Relaxed structures from a DFT study of a Si vacancy near the interface of SiO2 on Si(111)

They can include metastable forms and reference structures, such as a clean host or a free molecule. Learned potentials proposed many of the starting structures, and made any amorphous part.

A periodic cell (H6O85Si181, charge -2), relaxed in r2SCAN:
272
Lattice="11.5491 0 0 0 13.3358 0 -0.2515 0.7446 30.4363" pbc="T T T"
Si 9.729 10.509 0.545
Si 7.787 0.254 0.588
Si 9.51 3.642 0.584
Si 1.792 3.263 0.748
Si 0.045 6.947 0.717
Si 1.946 10.347 0.75
Si 5.663 10.371 0.738
Si 3.806 0.335 0.834
Si 5.632 3.642 0.809
Si 3.728 6.925 0.774
Si 10.138 13.026 0.807
Si 7.688 7.008 0.852
Si 11.241 2.187 1.387
Si 7.601 2.504 1.38
Si 1.85 5.635 1.449
Si -0.005 9.214 1.422
Si 7.724 9.348 1.377
Si 1.789 12.578 1.44
Si 9.629 5.844 1.462
Si 5.71 5.885 1.531
Si 3.796 9.165 1.542
Si 5.813 12.575 1.509
Si 3.781 2.495 1.728
Si 9.679 12.568 3.503
Si 7.673 2.494 3.768
Si 11.463 2.487 3.751
Si 1.879 5.794 3.813
Si 9.613 5.843 3.817
Si 7.667 9.239 3.759
Si 11.515 9.21 3.784
Si 1.924 12.506 3.775
Si 5.719 5.861 3.874
Si 3.815 9.188 3.877
Si 5.769 12.524 3.854
Si 3.803 2.51 4.018
Si 7.774 11.47 4.513
Si 11.501 11.452 4.538
Si 9.578 1.345 4.564
Si 1.834 1.374 4.617
Si 7.669 4.725 4.57
Si 11.505 4.691 4.6
Si 1.869 8.047 4.571
Si 5.761 8.099 4.61
Si 9.585 8.09 4.559
Si 3.826 11.421 4.636
Si 5.765 1.4 4.652
Si 3.802 4.752 4.683
Si 9.582 1.381 6.93
Si 7.674 4.733 6.934
Si 1.886 8.053 6.931
Si 9.589 8.073 6.937
Si -0.037 11.402 6.907
Si 7.703 11.408 6.897
Si 1.861 1.38 6.977
Si 5.759 1.388 6.997
Si -0.035 4.718 6.955
Si 3.813 4.744 7.016
Si 5.757 8.082 6.967
Si 3.83 11.395 6.986
Si 5.756 3.622 7.742
Si 9.584 3.606 7.722
Si -0.037 6.95 7.73
Si 3.817 6.972 7.75
Si 7.67 6.953 7.748
Si 1.875 10.279 7.715
Si 5.775 10.307 7.741
Si 9.601 10.294 7.738
Si -0.063 0.265 7.759
Si 3.808 0.287 7.766
Si 7.678 0.266 7.755
Si 1.88 3.608 7.757
Si -0.062 0.26 10.121
Si 3.811 0.281 10.134
Si 7.667 0.259 10.107
Si 1.887 3.611 10.108
Si 5.765 3.616 10.09
Si 9.587 3.615 10.077
Si -0.025 6.949 10.095
Si 3.818 6.954 10.099
Si 7.666 6.95 10.119
Si 1.869 10.26 10.075
Si 5.761 10.288 10.105
Si 9.597 10.284 10.109
Si -0.054 2.497 10.87
Si 3.833 2.53 10.876
Si 7.681 2.483 10.873
Si 1.899 5.832 10.895
Si 5.728 5.826 10.895
Si 9.602 5.84 10.874
Si -0.049 9.155 10.927
Si 3.811 9.18 10.857
Si 7.679 9.178 10.91
Si 1.871 12.472 10.872
Si 5.742 12.499 10.921
Si 9.563 12.492 10.949
Si -0.048 2.495 13.216
Si 7.696 2.474 13.224
Si 3.849 2.551 13.225
Si 9.617 5.842 13.226
Si 3.8 9.168 13.203
Si 1.861 12.451 13.222
Si 1.911 5.826 13.26
Si 5.721 5.809 13.259
Si -0.064 9.141 13.311
Si 7.678 9.174 13.273
Si 5.738 12.496 13.289
Si 9.537 12.494 13.326
Si 1.918 1.378 13.839
Si 7.694 4.707 13.93
Si 5.729 8.056 13.946
Si 5.748 1.413 14.015
Si -0.019 4.71 14.019
Si 1.903 8.044 14.042
Si 3.8 11.368 14.024
Si 9.605 1.395 14.108
Si 9.548 8.021 14.134
Si -0.09 11.377 14.072
Si 3.801 4.736 14.175
Si 7.62 11.361 14.181
Si 1.955 1.348 16.125
Si 7.716 4.669 16.246
Si 5.718 8.046 16.266
Si 5.745 1.419 16.361
Si 0.01 4.713 16.372
Si 1.913 8.041 16.4
Si 3.766 11.349 16.376
Si 11.392 11.361 16.437
Si 9.634 1.41 16.505
Si 9.505 7.951 16.537
Si 3.797 4.735 16.628
Si 7.568 11.331 16.605
Si 3.826 13.592 17.037
Si 1.792 10.277 17.095
Si 0.096 13.62 17.072
Si 1.84 3.448 17.162
Si 5.826 3.647 17.162
Si 9.637 3.683 17.227
Si 7.471 6.797 17.168
Si -0.007 6.93 17.175
Si 7.636 13.642 17.165
Si 3.878 7.051 17.312
Si 5.577 10.154 17.289
Si 9.499 10.165 17.332
H 3.773 13.639 18.518
O 1.558 2.985 18.746
O 6.926 6.48 18.725
O 1.688 10.306 18.732
O 0.572 13.781 18.658
O 7.447 0.517 18.793
O 6.161 3.884 18.777
O 9.738 3.919 18.87
O 4.154 7.435 18.925
O 5.271 9.841 18.909
O 9.513 9.954 18.988
Si 0.187 6.83 19.506
Si 1.212 1.627 19.565
Si 6.579 5.183 19.664
H 1.221 5.848 19.911
Si 4.56 8.717 19.872
O 10.267 6.288 20.038
O 0.618 8.294 20.122
Si 9.538 4.833 20.203
Si 1.638 9.566 20.157
O 7.941 11.675 20.155
Si 8.014 13.285 20.177
O 2.534 1.087 20.324
Si 8.887 10.389 20.415
O 9.536 13.767 20.377
O 7.948 4.923 20.48
O 3.162 9.187 20.543
O 0.119 1.914 20.716
O 5.339 5.378 20.7
O 7.998 9.247 21.133
O 5.548 8.469 21.156
O 1.134 10.663 21.22
O 7.153 0.526 21.38
Si 10.647 0.895 21.446
O 10.065 10.75 21.438
O 10.168 4.151 21.501
O 4.722 1.466 21.639
Si 3.12 1.479 21.773
Si -0.098 11.302 22.028
O -0.121 12.916 21.957
Si 6.699 9.15 22.102
O 2.612 2.965 22.186
Si 5.199 5.497 22.311
Si 6.02 0.925 22.421
O 6.265 10.619 22.628
O 10.02 1.778 22.654
O 1.394 6.862 22.659
O 6.633 6.077 22.755
O 3.945 6.431 22.768
Si 10.371 3.357 22.879
O 2.591 13.786 22.917
O 5.111 4.091 23.099
H 0.663 7.34 23.058
O 5.562 13.001 23.288
O 6.645 2.035 23.403
O 0.333 3.521 23.354
O 7.053 8.394 23.514
O 0.032 10.828 23.549
Si 1.905 3.409 23.583
Si 2.574 6.349 23.65
Si 6.013 11.589 23.896
O 9.482 3.993 24.04
O 2.441 4.813 24.104
Si 6.974 6.883 24.102
Si 5.949 3.249 24.199
Si 2.196 0.71 24.482
O 2.224 2.304 24.712
O 8.364 6.311 24.731
O 4.797 11.096 24.825
O 7.315 11.781 24.841
O 0.694 13.576 24.789
H 9.834 13.019 24.885
O 7.106 4.055 24.984
Si 0.727 10.548 24.971
O 2.296 10.899 24.985
Si 8.574 4.729 25.131
O 2.462 7.147 25.058
O 5.751 6.621 25.153
O 0.629 8.97 25.24
O 4.882 2.708 25.28
O 3.27 13.279 25.413
Si 3.531 11.693 25.636
Si 11.038 12.979 25.712
Si 1.514 7.931 26.112
O -0.023 11.461 26.063
Si 7.531 12.024 26.437
O 9.216 4.579 26.601
Si 5.608 6.124 26.711
O 8.932 11.319 26.834
O 7.511 13.596 26.797
Si 4.766 3.05 26.868
O 5.342 4.562 26.992
O 0.393 7.096 26.951
O 10.8 13.792 27.064
O 2.478 8.648 27.194
O 3.764 11.476 27.22
O 7.022 6.567 27.331
O 6.363 11.316 27.271
O 4.338 6.837 27.362
O 3.268 2.928 27.453
O 5.657 1.964 27.646
O 10.608 9.307 27.667
O 8.139 2.595 27.773
O 8.027 9.081 27.764
Si 7.127 1.37 27.924
Si 9.245 10.161 27.926
O 10.715 2.884 28.033
Si 9.309 3.671 27.958
Si 10.914 7.746 28.042
O 4.911 9.266 28.03
Si 5.035 10.875 28.043
O 9.493 6.973 28.053
Si 3.754 8.149 28.07
Si 7.974 7.519 28.203
O 1.252 1.428 28.408
Si 11.185 1.357 28.351
Si 2.492 2.399 28.784
O 9.134 4.484 29.345
O 7.188 0.762 29.404
O 9.321 10.853 29.367
O 0.007 7.643 29.506
O 1.924 3.705 29.583
O 3.333 7.788 29.565
O 5.109 11.378 29.556
O 10.459 14.053 29.637
O 3.525 1.501 29.652
O 7.358 7.466 29.67
H 1.736 11.029 29.69
H 5.241 4.389 29.758

A periodic cell (H6O85Si181, charge -2), relaxed in r2SCAN:
272
Lattice="11.5491 0 0 0 13.3358 0 -0.2515 0.7446 30.4363" pbc="T T T"
Si 9.701 3.322 0.503
Si 7.649 0.173 0.676
Si 1.836 3.219 0.724
Si 0.03 6.877 0.743
Si 5.614 10.28 0.703
Si 9.633 10.441 0.7
Si 3.809 0.377 0.797
Si 5.676 3.619 0.833
Si 3.67 6.903 0.756
Si 1.776 10.499 0.76
Si 11.51 1.575 0.905
Si 7.681 6.788 0.852
Si 7.664 9.162 1.323
Si 7.647 2.448 1.373
Si 9.675 5.619 1.433
Si 9.73 12.742 1.434
Si 1.838 5.576 1.479
Si 3.664 9.194 1.476
Si 11.49 9.174 1.462
Si 5.696 12.485 1.479
Si 1.719 12.834 1.451
Si 5.655 5.849 1.571
Si 3.826 2.498 1.745
Si 11.497 2.349 3.57
Si 7.637 9.133 3.727
Si 7.673 2.435 3.765
Si 1.851 5.724 3.834
Si 9.621 5.738 3.794
Si 3.768 9.136 3.829
Si 11.486 9.141 3.815
Si 1.875 12.518 3.79
Si 5.708 12.468 3.837
Si 9.549 12.483 3.766
Si 5.691 5.799 3.902
Si 3.79 2.448 4.035
Si 9.556 7.994 4.55
Si 9.605 1.352 4.583
Si 11.494 4.54 4.555
Si 7.655 4.666 4.565
Si 1.847 7.982 4.578
Si 5.716 8.043 4.595
Si 7.648 11.345 4.571
Si 3.764 11.367 4.606
Si 11.484 11.384 4.565
Si 5.758 1.343 4.652
Si 1.8 1.358 4.665
Si 3.778 4.688 4.701
Si 9.561 1.346 6.944
Si -0.057 4.647 6.924
Si 7.65 4.681 6.932
Si 1.857 8.002 6.937
Si 9.557 8.008 6.93
Si 7.639 11.336 6.937
Si 11.48 11.356 6.931
Si 1.844 1.341 7.012
Si 5.738 1.333 6.998
Si 3.785 4.689 7.031
Si 5.716 8.037 6.96
Si 3.78 11.353 6.971
Si 5.733 3.571 7.745
Si 9.561 3.566 7.735
Si 7.631 6.904 7.744
Si 11.482 6.882 7.714
Si 1.841 10.227 7.726
Si 9.564 10.233 7.736
Si 3.787 0.239 7.775
Si 7.655 0.214 7.756
Si 11.461 0.226 7.774
Si 1.85 3.567 7.78
Si 3.787 6.921 7.757
Si 5.711 10.252 7.76
Si 1.855 3.578 10.126
Si 5.737 3.576 10.093
Si 9.558 3.581 10.086
Si -0.055 6.905 10.085
Si 3.787 6.915 10.109
Si 7.632 6.912 10.118
Si 1.837 10.222 10.085
Si 5.712 10.248 10.12
Si 9.562 10.241 10.11
Si 3.788 13.577 10.142
Si 7.638 13.554 10.109
Si 11.456 13.56 10.133
Si 7.652 2.444 10.878
Si -0.085 2.463 10.883
Si 3.804 2.494 10.881
Si 1.867 5.8 10.91
Si 5.698 5.788 10.903
Si 9.57 5.806 10.877
Si -0.082 9.113 10.925
Si 3.771 9.139 10.876
Si 7.639 9.142 10.91
Si 1.843 12.438 10.876
Si 5.714 12.462 10.934
Si 9.532 12.453 10.954
Si 7.664 2.446 13.229
Si -0.08 2.47 13.228
Si 3.816 2.525 13.231
Si 9.588 5.815 13.23
Si 3.765 9.139 13.22
Si 1.832 12.426 13.223
Si 1.881 5.804 13.278
Si 5.691 5.781 13.269
Si -0.096 9.112 13.31
Si 7.642 9.149 13.277
Si 5.71 12.468 13.302
Si 9.504 12.467 13.331
Si 1.885 1.353 13.848
Si 7.667 4.68 13.939
Si 5.715 1.389 14.02
Si -0.05 4.686 14.036
Si 5.697 8.028 13.96
Si 3.766 11.345 14.032
Si 9.571 1.371 14.117
Si 1.868 8.024 14.064
Si 9.514 7.997 14.133
Si 11.429 11.351 14.063
Si 3.771 4.712 14.19
Si 7.592 11.336 14.196
Si 1.919 1.333 16.133
Si 7.693 4.654 16.256
Si 5.688 8.033 16.282
Si 5.707 1.408 16.363
Si -0.015 4.699 16.391
Si 1.879 8.038 16.425
Si 3.731 11.341 16.382
Si 11.366 11.351 16.423
Si 9.596 1.402 16.515
Si 9.476 7.938 16.534
Si 3.771 4.723 16.648
Si 7.547 11.319 16.625
Si 3.791 13.582 17.047
Si 1.756 10.28 17.12
Si 0.053 13.608 17.072
Si 1.816 3.43 17.178
Si 5.804 3.634 17.174
Si 7.448 6.783 17.174
Si -0.04 6.921 17.183
Si 7.596 13.638 17.173
Si 9.612 3.675 17.255
Si 3.845 7.046 17.33
Si 5.546 10.152 17.288
Si 9.492 10.152 17.33
H 3.739 13.63 18.529
O 6.921 6.459 18.734
O 0.512 13.765 18.661
O 7.391 0.536 18.798
O 1.545 2.953 18.758
O 6.155 3.862 18.785
O 1.621 10.349 18.756
O 9.725 3.917 18.898
O 4.117 7.448 18.939
O 5.215 9.862 18.905
O 9.572 9.936 18.984
Si 0.139 6.852 19.514
Si 1.16 1.602 19.573
Si 6.563 5.164 19.672
H 1.172 5.873 19.929
Si 4.506 8.744 19.873
O 10.215 6.31 20.037
O 7.956 11.658 20.045
O 0.56 8.322 20.121
Si 9.521 4.841 20.227
Si 1.577 9.596 20.177
Si 7.986 13.264 20.153
O 2.452 1.015 20.345
Si 8.895 10.387 20.384
O 9.494 13.779 20.365
O 7.927 4.895 20.504
O 3.106 9.211 20.54
O 0.059 1.927 20.706
O 5.297 5.376 20.673
O 7.97 9.254 21.065
O 5.504 8.52 21.151
O 1.074 10.672 21.268
O 7.131 13.736 21.4
Si 10.581 0.924 21.451
O 10.195 4.212 21.536
O 10.016 10.772 21.465
O 4.693 1.317 21.572
Si 3.1 1.419 21.762
O 11.364 12.953 21.984
O 2.697 2.947 22.14
Si 6.685 9.202 22.055
Si -0.153 11.338 22.069
Si 5.155 5.552 22.28
Si 5.995 0.876 22.403
O 9.926 1.828 22.632
O 1.347 6.935 22.585
O 6.283 10.683 22.581
O 6.596 6.157 22.665
O 3.896 6.487 22.725
Si 10.426 3.366 22.884
H 0.599 7.386 22.984
O 2.565 13.787 22.957
O 5.062 4.157 23.093
O 6.592 2.078 23.278
O 0.414 3.306 23.285
O 5.593 13.029 23.395
Si 1.983 3.394 23.534
O 7.063 8.462 23.463
Si 2.51 6.403 23.588
O -0.034 10.916 23.609
Si 6.041 11.579 23.908
O 2.361 4.862 24.003
Si 6.993 6.94 24.011
Si 5.992 3.31 24.111
O 9.724 4.102 24.119
Si 2.282 0.768 24.542
O 8.407 6.392 24.605
O 2.43 2.367 24.698
O 7.236 4.12 24.695
O 4.805 11.054 24.798
O 7.354 11.706 24.855
O 0.77 13.729 24.938
Si 8.634 4.826 25.039
O 2.361 7.186 25.002
Si 0.704 10.65 25.015
O 2.279 10.973 24.951
O 5.772 6.653 25.053
H 9.894 13.271 25.176
O 0.595 9.076 25.307
O 5.106 2.838 25.367
O 3.361 13.289 25.427
Si 3.557 11.688 25.615
Si 11.151 13.141 25.913
Si 1.464 7.969 26.103
O 0.02 11.578 26.141
Si 7.545 11.929 26.459
O 9.019 4.698 26.593
Si 5.743 6.301 26.647
O 7.488 13.491 26.842
Si 5.18 3.266 26.933
O 0.331 7.153 26.942
O 8.948 11.261 26.906
O 5.878 4.733 26.994
O 7.028 7.12 27.142
O 2.479 8.598 27.192
O 6.362 11.17 27.221
O 3.772 11.411 27.192
O 4.354 6.777 27.285
O 11.042 13.887 27.334
O 10.98 3.221 27.526
O 3.726 3.331 27.584
O 6.013 2.159 27.737
O 8.58 2.344 27.662
Si 9.454 3.691 27.799
O 10.645 9.38 27.836
O 1.64 1.846 27.886
Si 7.377 1.331 27.956
Si 5.032 10.794 28.021
O 9.466 7.056 28.072
Si 10.909 7.785 28.093
Si 3.744 8.055 28.053
O 4.885 9.189 28.068
Si 9.332 10.291 28.149
Si 0.05 1.844 28.154
Si 7.976 7.64 28.317
O 8.096 9.252 28.346
Si 2.784 2.648 28.701
O 9.262 4.321 29.274
O 7.409 0.74 29.447
O 0.027 7.579 29.535
O 3.326 7.643 29.537
O 9.5 11.186 29.469
O 5.125 11.338 29.519
O 3.578 1.562 29.613
O 2.103 3.844 29.562
O 11.219 1.768 29.708
O 7.279 7.173 29.674
H 1.549 11.15 29.701
H 5.255 4.381 29.786

A periodic cell (H6O85Si181, charge -2), relaxed in r2SCAN:
272
Lattice="11.5491 0 0 0 13.3358 0 -0.2515 0.7446 30.4363" pbc="T T T"
Si 11.37 1.773 0.311
Si 9.563 3.403 0.338
Si 7.612 0.147 0.629
Si 1.839 3.151 0.709
Si 0.055 6.799 0.709
Si 5.669 10.206 0.708
Si 1.947 10.271 0.724
Si 9.712 10.325 0.682
Si 3.809 0.252 0.754
Si 5.642 3.499 0.838
Si 7.688 6.737 0.848
Si 3.713 6.765 0.756
O 10.666 0.45 1.014
Si 7.712 9.108 1.343
Si 1.814 12.538 1.321
Si 7.646 2.391 1.375
Si 9.683 5.593 1.412
Si 0.031 9.075 1.433
Si 1.833 5.491 1.492
Si 3.776 9.02 1.497
Si 5.709 12.419 1.468
Si 9.603 12.607 1.464
Si 5.684 5.73 1.562
Si 3.789 2.354 1.763
Si 0.006 2.452 3.564
Si 7.675 9.098 3.742
Si 1.922 12.467 3.683
Si 7.711 2.398 3.766
Si 1.871 5.696 3.848
Si 9.654 5.7 3.79
Si -0.025 9.094 3.794
Si 3.818 9.096 3.844
Si 5.74 12.439 3.828
Si 9.608 12.462 3.818
Si 5.717 5.752 3.897
Si 3.808 2.397 4.047
Si 9.595 7.957 4.543
Si 0.007 11.342 4.54
Si 1.803 1.312 4.615
Si 5.79 1.31 4.647
Si 9.685 1.368 4.558
Si -0.026 4.55 4.631
Si 7.686 4.632 4.561
Si 1.887 7.952 4.579
Si 5.755 7.998 4.605
Si 3.788 11.341 4.593
Si 7.68 11.318 4.568
Si 3.801 4.647 4.694
Si 9.596 1.327 6.925
Si 7.681 4.652 6.93
Si 1.887 7.98 6.939
Si 9.591 7.982 6.928
Si -0.026 11.329 6.913
Si 7.673 11.316 6.938
Si 1.869 1.299 6.972
Si 5.767 1.306 6.994
Si -0.033 4.654 6.972
Si 3.809 4.659 7.026
Si 5.752 8.003 6.967
Si 3.817 11.327 6.96
Si 7.689 0.198 7.75
Si 5.759 3.546 7.74
Si 9.589 3.542 7.741
Si -0.035 6.879 7.745
Si 7.667 6.875 7.745
Si 1.878 10.206 7.724
Si 9.602 10.211 7.724
Si -0.059 0.199 7.76
Si 3.811 0.213 7.765
Si 1.874 3.529 7.766
Si 3.814 6.893 7.754
Si 5.744 10.226 7.754
Si 1.878 3.555 10.115
Si 5.758 3.558 10.09
Si 9.578 3.562 10.091
Si -0.031 6.9 10.107
Si 3.809 6.896 10.107
Si 7.658 6.892 10.12
Si 1.862 10.207 10.084
Si 5.739 10.229 10.116
Si 9.589 10.225 10.103
Si -0.071 13.541 10.122
Si 7.661 13.538 10.104
Si 3.81 13.559 10.135
Si -0.063 2.444 10.878
Si 7.671 2.427 10.878
Si 3.824 2.476 10.878
Si 1.89 5.78 10.91
Si 5.719 5.771 10.9
Si 9.595 5.789 10.884
Si -0.058 9.107 10.936
Si 3.795 9.122 10.874
Si 7.665 9.124 10.906
Si 1.864 12.424 10.872
Si 5.736 12.444 10.93
Si 9.554 12.437 10.948
Si 7.677 2.434 13.228
Si -0.065 2.459 13.225
Si 3.829 2.516 13.227
Si 9.606 5.805 13.237
Si 3.782 9.131 13.22
Si 1.845 12.418 13.22
Si 1.899 5.794 13.281
Si 5.705 5.772 13.266
Si -0.08 9.107 13.317
Si 7.66 9.138 13.274
Si 5.724 12.456 13.3
Si 9.519 12.457 13.326
Si 1.899 1.343 13.848
Si 7.679 4.671 13.932
Si 5.725 1.379 14.015
Si -0.03 4.674 14.04
Si 5.712 8.02 13.96
Si 3.776 11.338 14.033
Si 9.586 1.361 14.114
Si 1.884 8.019 14.068
Si 9.53 7.99 14.138
Si -0.107 11.345 14.067
Si 3.787 4.702 14.193
Si 7.607 11.324 14.193
Si 1.925 1.328 16.134
Si 7.696 4.654 16.247
Si 5.695 8.032 16.284
Si 5.71 1.406 16.357
Si 0 4.691 16.397
Si 1.887 8.046 16.433
Si 3.73 11.342 16.385
Si 11.365 11.349 16.426
Si 9.602 1.4 16.512
Si 9.486 7.937 16.539
Si 7.555 11.312 16.623
Si 3.781 4.719 16.654
Si 1.753 10.29 17.139
Si 0.057 13.605 17.073
Si 3.796 13.584 17.053
Si 1.831 3.419 17.189
Si 5.815 3.631 17.175
Si 9.613 3.678 17.24
Si 7.457 6.782 17.171
Si -0.029 6.917 17.18
Si 7.599 13.633 17.156
Si 3.848 7.048 17.332
Si 9.496 10.149 17.349
Si 5.546 10.156 17.282
H 3.738 13.639 18.537
O 6.936 6.454 18.731
O 0.514 13.755 18.663
O 7.376 0.532 18.778
O 1.582 2.926 18.769
O 6.174 3.856 18.786
O 1.59 10.389 18.774
O 9.708 3.934 18.881
O 4.111 7.462 18.94
O 5.199 9.879 18.898
O 9.574 9.941 19.007
Si 0.126 6.871 19.511
Si 1.153 1.589 19.585
Si 6.569 5.164 19.671
H 1.152 5.894 19.949
Si 4.483 8.766 19.866
O 10.192 6.336 20.014
O 7.951 11.661 20.041
O 0.534 8.347 20.11
Si 7.959 13.266 20.139
Si 9.518 4.858 20.21
Si 1.548 9.621 20.19
O 2.4 0.977 20.411
Si 8.891 10.399 20.403
O 9.461 13.791 20.361
O 7.927 4.899 20.519
O 3.081 9.23 20.531
O 5.286 5.387 20.648
O 0.025 1.943 20.682
O 5.476 8.555 21.148
O 7.948 9.281 21.087
O 1.047 10.668 21.314
Si 10.553 0.941 21.436
O 7.072 13.729 21.366
O 10.242 4.23 21.492
O 9.998 10.786 21.502
O 4.63 1.279 21.622
Si 3.041 1.408 21.825
O 11.344 12.978 21.976
Si 6.645 9.249 22.054
Si -0.173 11.365 22.107
O 2.667 2.953 22.159
Si 5.115 5.596 22.248
Si 5.981 0.9 22.399
O 1.302 6.997 22.548
O 9.895 1.856 22.607
O 6.548 6.22 22.636
O 6.229 10.734 22.565
O 3.849 6.531 22.674
Si 10.42 3.387 22.848
H 0.554 7.446 22.948
O 5.01 4.213 23.079
O 2.493 13.825 23.057
O 6.592 2.159 23.177
O 0.39 3.292 23.31
Si 1.959 3.434 23.545
Si 2.468 6.463 23.546
O 6.996 8.52 23.474
O 5.656 13.099 23.469
O -0.057 11.014 23.668
Si 6.032 11.608 23.917
O 9.691 4.164 24.037
O 2.301 4.926 23.967
Si 6.947 6.989 23.99
Si 5.972 3.352 24.052
O 8.379 6.454 24.549
Si 2.267 0.85 24.648
O 7.202 4.183 24.631
O 2.435 2.454 24.739
O 4.778 11.122 24.804
O 7.361 11.649 24.848
Si 8.605 4.882 24.955
O 5.745 6.669 25.043
O 2.337 7.267 24.951
O 2.251 11.092 25.002
Si 0.679 10.755 25.082
O 0.776 13.856 25.145
O 5.121 2.819 25.307
O 0.594 9.174 25.357
H 9.899 13.421 25.378
O 3.377 13.373 25.504
Si 3.557 11.763 25.657
Si 1.451 8.014 26.087
Si 11.155 13.253 26.113
O 0.007 11.668 26.234
O 8.999 4.735 26.499
Si 7.546 11.88 26.45
Si 5.724 6.281 26.629
O 7.476 13.444 26.826
Si 5.163 3.233 26.878
O 0.319 7.152 26.881
O 8.952 11.223 26.899
O 5.848 4.706 26.954
O 7.016 7.079 27.14
O 2.463 8.58 27.211
O 6.369 11.112 27.21
O 3.791 11.432 27.222
O 4.335 6.755 27.268
O 8.542 2.354 27.526
O 3.705 3.268 27.522
O 10.907 3.31 27.645
O 11.012 13.952 27.569
O 5.988 2.121 27.686
Si 9.346 3.739 27.727
O 10.656 9.345 27.837
Si 7.368 1.323 27.892
O 1.564 1.921 28.022
O 9.467 7.026 28.043
Si 5.04 10.763 28.027
Si 10.915 7.746 28.065
Si 3.729 8.02 28.059
O 4.862 9.163 28.074
Si 9.34 10.249 28.134
Si 7.976 7.602 28.303
O 8.102 9.215 28.334
Si -0.019 1.965 28.384
Si 2.82 2.653 28.724
O 8.949 4.411 29.146
O 7.451 0.782 29.402
O 0.043 7.498 29.497
O 3.335 7.575 29.539
O 9.519 11.143 29.455
O 5.179 11.29 29.529
O 3.625 1.54 29.596
O 2.26 3.904 29.598
O 7.286 7.149 29.668
H 1.715 10.88 29.668
H 5.259 4.273 29.788
